r2SCAN gives Cu3AgO4 [Fmmm] a calculated bandgap energy of 0.00 eV.
N12 predicts that monoclinic Nb3WCo2Si4 [#5] has a density of states N(E) averaged over approximately EF ± 0.2 eV of 0.551 states/eV per atom.
r2SCAN predicts that CuOCl [Pna21] (remark: doubtful: the gap is so narrow that the bands may be crossed or inverted) has a calculated lowest direct band-gap energy E_dir of 0.176 eV.
HSE06 predicts that monoclinic Ga2Al8P4Sb5As [#5] ((001)-plane biaxial strain: +2%, cell clamped out of plane) has a calculated bandgap energy of 1.32 eV.
SevenNet-l3i5 (machine-learned potential) predicts that tetragonal NpAsTe [#129] has an E_form of -0.65 eV atom⁻¹.
r2SCAN gives Co3GaGe2 [P6/mmm] (remark: doubtful: it includes the strain energy of another functional's geometry) an E_form of -0.14 eV atom⁻¹.
HSE06 predicts that monoclinic TiMnO4 [#14] ((001)-plane biaxial strain: +2%, cell clamped out of plane) has a calculated lowest direct band-gap energy E_dir of 1.988 eV and a highest spin moment of any atom of 2.939 μB.
PBEsol predicts that Ti4AlGeC2 [P-6m2] has a lowest optical-branch frequency at the BZ center (negative for an imaginary mode) of 104.1 1/cm.
HSE06 predicts that tetragonal TaRhCoHg [#119] (remark: doubtful: it includes the strain energy of another functional's geometry) has an E_form of 0.01 eV atom⁻¹.
PBEsol gives tetragonal WAs [#129] (same cell size and shape as WSi) a bulk modulus B of 335 GPa.
PBEsol gives Sr2AgO2Cl [R-3m] an elastic stiffness constant C33 of 86.70 GPa, an elastic stiffness constant C44 of 15.01 GPa, a median of the optical transition energies of 7.370 eV, a polycrystalline Poisson's ratio ν (Hill average) of 0.349, a longitudinal acoustic velocity (polycrystalline average) of 4.221 km/s and a polycrystalline transverse sound velocity of 2.033 km/s.
r2SCAN gives tetragonal ordered IrGe0.5Si0.5 [#129] an E_form of -0.25 eV atom⁻¹.